formula & space group & system & functional & remark & result \\
\hline
Si & No. 227 & cleavage fracture on (311) planes & r²SCAN & this method missed its lab check; leaves out plastic flow and lattice trapping & Griffith mode-I fracture toughness (lowest over the crack front's directions) 0.72 MPa m^0.5; Griffith mode-I fracture toughness (highest over the crack front's directions) 0.73 MPa m^0.5 \\
Ni$_{2}$Al$_{3}$ & No. 164 & cleavage fracture on (0001) planes, D513 structure & r²SCAN & this method missed its lab check; leaves out plastic flow and lattice trapping & Griffith mode-I fracture toughness 1.03 MPa m^0.5 \\
NiAl & Pm-3m & cleavage on the (111) plane & r²SCAN & this method missed its lab check; leaves out plastic flow and lattice trapping & Griffith mode-I fracture toughness (lowest over the crack front's directions) 1.02 MPa m^0.5; Griffith mode-I fracture toughness (highest over the crack front's directions) 1.05 MPa m^0.5 \\
CoSi2 & Fm-3m & cleavage on the (111) plane, fluorite-type structure & r²SCAN & this method missed its lab check; leaves out plastic flow and lattice trapping & Griffith mode-I fracture toughness (lowest over the crack front's directions) 0.89 MPa m^0.5; Griffith mode-I fracture toughness (highest over the crack front's directions) 0.90 MPa m^0.5 \\
AlN & P63mc & cleavage on the (01-12) plane, wurtzite structure & r²SCAN & this method missed its lab check; may depend on the slab's thickness; leaves out plastic flow and lattice trapping & Griffith mode-I fracture toughness (lowest over the crack front's directions) 1.48 MPa m^0.5; Griffith mode-I fracture toughness (highest over the crack front's directions) 1.49 MPa m^0.5 \\
WC & No. 187 & cleavage fracture on (0001) planes, WC-type structure & r²SCAN & this method missed its lab check; leaves out plastic flow and lattice trapping & Griffith mode-I fracture toughness 2.57 MPa m^0.5 \\
NaCl & No. 225 & cleavage fracture on (111) planes & r²SCAN & this method missed its lab check; may depend on the slab's thickness; leaves out plastic flow and lattice trapping & Griffith mode-I fracture toughness (lowest over the crack front's directions) 0.203 MPa m^0.5; Griffith mode-I fracture toughness (highest over the crack front's directions) 0.204 MPa m^0.5 \\
LiF & No. 225 & cleavage fracture on (110) planes & r²SCAN & this method missed its lab check; leaves out plastic flow and lattice trapping & Griffith mode-I fracture toughness (lowest over the crack front's directions) 0.456 MPa m^0.5; Griffith mode-I fracture toughness (highest over the crack front's directions) 0.478 MPa m^0.5 \\